Calculated properties

- sinoite (disilicon dinitride oxide), V_N center, q = -1: r2SCAN (remark: such values missed their lab check) initial-state N 1s core-level shift ΔEB with respect to the perfect crystal for the atom at 2.9 Å from the defect centre -0.86 eV, initial-state N 1s core-level shift ΔEB with respect to the perfect crystal for the atom at 3.0 Å from the defect centre -0.92 eV, initial-state O 1s core-level shift ΔEB with respect to the perfect crystal for the atom at 3.1 Å from the defect centre -0.86 eV, initial-state O 1s core-level shift ΔEB with respect to the perfect crystal for the atom at 3.5 Å from the defect centre -0.56 eV
- wurtzite GaN (P63mc), Mg on Ga's site next to interstitial F, charge -2: r2SCAN (remark: such values missed their lab check) initial-state N 1s core-level shift ΔEB with respect to the perfect crystal for the atom at 2.0 Å from the defect centre -1.82 eV, ΔEB(N 1s) relative to the perfect crystal (initial state, mean of 2 atoms 2.1 Å from the defect centre) -1.96 eV, initial-state ΔBE(N 1s) w.r.t. perfect crystal (one atom at r = 3.0 Å from defect center, 3rd highest value of 3 site types at this r) -1.41 eV, initial-state N 1s core-level shift (ΔBE) from pristine bulk for one atom in the shell 3.0 Å from the defect center, ranked 2nd of the shell's 3 site classes by decreasing value -1.13 eV, mean initial-state N 1s core-level shift (ΔBE) from the perfect lattice for 2 atoms in the shell 3.0 Å from the defect center, highest in value of the shell's 3 environments -1.06 eV
- beta-silicon nitride (P6_3/m, No. 176), N_Si center, q = -1: r2SCAN (remark: such values missed their lab check) initial-state N 1s core-level shift ΔEB with respect to the perfect crystal for the atom at 0.6 Å from the defect centre 3.71 eV, nitrogen 1s initial-state core-level shift (CLS) in binding energy with respect to the pristine crystal, for the one atom with the lower value among 2 inequivalent types 1.4 Å from the center of the defect 1.58 eV, initial-state N 1s core-level shift (CLS, binding-energy scale) from pristine bulk for one atom in the shell 1.4 Å from the defect center, higher in value of the shell's 2 site classes 2.02 eV, initial-state N 1s core-level shift ΔEB with respect to the perfect crystal for the atom at 2.0 Å from the defect centre -2.38 eV, initial-state N 1s core-level shift ΔEB with respect to the perfect crystal for the atom at 2.4 Å from the defect centre -2.76 eV, initial-state N 1s core-level shift ΔEB with respect to the perfect crystal for the atom at 3.0 Å from the defect centre -0.54 eV
- wurtzite AlN (P63mc), C on N's site next to a vacancy of N, charge 0: r2SCAN (remark: such values missed their lab check) N 1s BE(defective) − BE(pristine), initial state only, 2-atom mean for the lower-valued of 2 kinds of site at 2.7 Å from the defect centre -0.04 eV, initial-state N 1s core-level shift (CLS, binding-energy scale) from pristine bulk for one atom in the shell 2.7 Å from the defect center, higher in value of the shell's 2 site classes 0.10 eV, ΔEB(N 1s) relative to the perfect crystal (initial state, mean of 2 atoms 3.4 Å from the defect centre) 0.23 eV, initial-state N 1s core-level shift ΔEB with respect to the perfect crystal for the atom at 3.7 Å from the defect centre 0.19 eV, ΔEB(N 1s) relative to the perfect crystal (initial state, mean of 2 atoms 4.4 Å from the defect centre) 0.22 eV
- boron nitride (BN) (F-43m, No. 216), V_B center, q = -3: r2SCAN (remark: such values missed their lab check) ΔEB(N 1s) relative to the perfect crystal (initial state, mean of 4 atoms 1.7 Å from the defect centre) -4.48 eV